crystal & symmetry & functional & CIELAB lightness L* & CIE a* & CIE b* & CIE 1976 a,b chroma \\
\hline
U$_{2}$RuGa$_{8}$ & #123 & r2SCAN & 79 & 1 & 0.00 & 1 \\